Crystal & System & Theory & Remark & Result \\
\hline
an O vacancy with added S near the interface of amorphous HfO2 on amorphous In2O3 & 6.5 Å into the amorphous In2O3 from interface 1 & HISS & one site in one model; a metastable level in HSE06; the same calculation in HSE06 missed its lab check & Fermi level above the amorphous In$_{2}$O$_{3}$ VBM at which charge states +1 and 0 have equal formation energy 1.27 eV \\
C$_{2}$H$_{5}$* → C$_{2}$H$_{4}$* + H* step on a θ-CuAl$_{2}$(101) slab with mixed Al/Cu termination & - & rev-vdW-DF2 & - & TS C···H distance (bond cleavage) 1.70 angstrom; absolute value of the transition-state imaginary frequency, frozen slab 677 cm^-1; q$_{Bader}$(ads) at the TS -0.75 e; ZPE(TS) − ZPE(reactant state) -0.15 eV \\